Simulation summary

Ca₂BaP₂ (space group P3̄m1) by DFT-HSE06 → a 4.765 Å, c-axis length 7.844 Å, crystallographic density D_x 3.009 g/cm3, average nearest-neighbor distance 2.978 Å, separation of the closest pair of atoms 2.868 Å
V5Pd (space group C2/m), Nb substituting for V (site 2 of 3), 1 in 20 by DFT-r2SCAN → a 4.394 Å, b 12.34 Å, c-axis length 3.021 Å, mean dopant–neighbour distance over the 14 closest atoms 2.813 Å, relative change in volume per atom 1.665 %